Q: What does r²SCAN give for O1 Sc6 Zr2 (space group C2/m)?
A: The surface energy of the most stable facet and termination is 1.20 J/m² and the work function ϕ of the energetically favoured termination of the easiest-to-form crystal face is 3.44 eV.

Q: What does r2SCAN+rVV10 give for Cd3 Cl1 F5 (space group R-3m)?
A: The net magnetic moment μ is 0.00 μ_B/atom.

Q: What does r2SCAN+rVV10 give for neutral V_Cu in Cu1 Te2 Y1 (space group P2/m) (Cu-rich chemical potentials)?
A: The formation energy is -0.10 eV.

Task: estimate the PBEsol result for rocksalt ScSe.
Answer: bulk modulus 92 GPa